{"compound": "bare (0001) face of cobalt", "system": "reaction Ru(tmm)(CO)3 → C7H5O3Ru* + H* (by C-H scission; Ru(tmm)(CO)3 = tricarbonyl(trimethylenemethane)ruthenium) at a full inhibitor layer of ethanol (bound by EtOH → C2H5O* + ½ H2; 5.4 per nm²), less one molecule per cell,, 10 Pa gas pressure, 1.47 nm² cell", "method": "transition-state theory on rev-vdW-DF2//r²SCAN+rVV10", "remark": "not checked against measurements; assumes that the H is carried off; from a constrained structure, not a true saddle; the inhibitors move aside, over an unknown barrier; the reference layer relaxed to a lower form; the top may be a constrained point on the way into the layer; with estimated vibrations", "log10 of the net rate per site in s⁻¹ at 150 °C, for this reaction in the absence of competing ones": -9.0, "log10 of the net rate per site in s⁻¹ at 250 °C, for this reaction in the absence of competing ones": -7.7, "log10 of the net rate per site in s⁻¹ at 350 °C, for this reaction in the absence of competing ones": -6.7}
{"compound": "AlN(0001) with 0.75 ML NH₂ + 0.25 ML NH₃ on the surface Al atoms", "system": "reaction N-H* + MoO2Cl2 → N-MoO2Cl* + HCl, 10 Pa gas pressure, 1.00 nm² cell", "method": "transition-state theory on HSE06-D3(BJ)//r²SCAN+rVV10", "remark": "r2SCAN+rVV10 missed its lab check on sticking probabilities; a higher saddle may lie on the way; a lower path may exist; includes a surface proton's move; other bonds change too; the adsorbed by-product has given its proton to another atom; the polar slab has an unscreened field; the saddle may be that of another motion", "log10 of the net rate per site in s⁻¹ at 150 °C, for this reaction in the absence of competing ones": 1.0, "log10 of the net rate per site in s⁻¹ at 250 °C, for this reaction in the absence of competing ones": 0.5, "log10 of the net rate per site in s⁻¹ at 350 °C, for this reaction in the absence of competing ones": 0.1, "log10 of the net rate per site in s⁻¹ at 450 °C, for this reaction in the absence of competing ones": -0.2}